formula & symmetry & system & functional & remark & result \\
\hline
MgO & Ibam & neutral $\mathrm{V_{O}}$ center (site 1 of 3), in the magnesium-rich limit, using a cell of 48 atoms & r²SCAN & - & ΔE$_f$ 1.11 eV \\
Mg4RhAg & P4/mmm & - & r²SCAN & - & DOS within ~0.4 eV of E$_F$ 0.275 states/eV per atom \\
orthorhombic perovskite O$_3$PbZr & Pbam & - & optB88-vdW & - & computed largest E$_g$ near the Fermi energy 2.881 eV; computed electronic gap between occupied and empty levels 2.881 eV \\
Bi$_2$O$_2$Te & I4/mmm & - & HSEsol & - & computed VBM–CBM gap 0.24 eV \\
Co$_5$Ga$_6$Mn & Immm & neutral $\mathrm{Mn_{Co}}$ center (site 2 of 3), calculated in a cell of 24 atoms & GGA-PBEsol & doubtful & mean radial shift ⟨Δr⟩ of the defect's first neighbours (negative if inward) -0.003 Å; maximum displacement of a host atom from its unrelaxed position 0.056 Å \\
ordered Sn$_{0.6}$Ge$_{0.4}$ & R3m & - & GGA-PBEsol & - & volume 29.8 Å³ per atom \\
Ag$_3$AlLa & I4mm & (100) surface, 6.4 Å thick layer & HSEsol & doubtful & DOS within ~0.2 eV of E$_F$ 0.567 states/eV per atom \\
B2 MnNi & - & $\mathrm{Sn_{Mn}}$ center, 1 of 16 replaced & DFT-LDA & - & DOS within ~0.4 eV of E$_F$ 0.700 states/eV per atom; spin polarisation near the Fermi level -39.56 %; largest local magnetic moment (spin contribution) 3.771 μ_B \\
AsSc$_4$Te$_4$ & C2/m & neutral $\mathrm{V_{Te}}$ center (4-fold site), calculated in a cell of 27 atoms & r²SCAN+SOC & - & DOS within ~0.4 eV of E$_F$ 0.469 states/eV per atom \\
CrAl12 & - & (001) film, about 8 Å thick & HSE & - & spin polarisation near the Fermi level 31.08 %; largest local magnetic moment (spin contribution) 2.954 μ_B \\
KTlCl4 & I41/a & (101) surface, 12.6 Å film & WC & - & IP 6.86 eV \\
BiLa$_3$NP & P2$_1$/m & (010) surface, 6.5 Å thick layer & GGA-PBEsol & - & work function 2.37 eV \\